aqueous cleavage of the Si-Ge bond of Si(OSiH3)(GeH3)2-GeH3 (a cluster model of SiGe under its native oxide) by water, neat H₂O, 3 added explicit H₂O, associative route other than the lowest-lying one located | ωB97M-V/SMD//B3LYP-D4 (remark: this method missed its lab check; ωB97M-V's barriers for Ge and SiGe are far above those from measured etch rates) | ΔG‡(25 °C, largest rise from reactants or any earlier minimum): 94.2 kJ mol⁻¹